According to ωB97M-V/SMD//B3LYP-D4, H3PO4-mediated hydrolytic cleavage of the silicon–hydrogen bond of Si(SiH3)2(OH)-H (a molecular model of silicon) in water (3 further explicit waters, etchant at 1 mol/L, associative path) (remark: this method missed its lab check) has a gas-phase electronic part of the Gibbs energy barrier at 25 °C of 32.2 kJ/mol, a continuum solvation part of the Gibbs energy barrier at 25 °C of 22.6 kJ/mol, a zero-point part of the Gibbs energy barrier at 25 °C of -5.6 kJ/mol, a thermal enthalpy part of the Gibbs energy barrier at 25 °C of -3.4 kJ/mol and an entropic (-TΔS) part of the Gibbs energy barrier at 25 °C of 61.7 kJ/mol. At the ωB97M-V/SMD//B3LYP-D4 level, aqueous silicon–hydrogen bond oxidation in the SiH(SiH3)2–H cluster model of Si with HO2⁻ as the oxidant (2 further explicit waters, etchant at 1 mol/L, multistep oxidation) (remark: this method missed its lab check; probably too high, as this functional overestimates saddles with a long O-O bond) shows a gas-phase electronic part of the Gibbs energy barrier at 25 °C of -63.5 kJ/mol, a continuum solvation part of the Gibbs energy barrier at 25 °C of 94.4 kJ/mol, a zero-point part of the Gibbs energy barrier at 25 °C of 4.4 kJ/mol, a thermal enthalpy part of the Gibbs energy barrier at 25 °C of -1.3 kJ/mol and an entropic (-TΔS) part of the Gibbs energy barrier at 25 °C of 53.5 kJ/mol.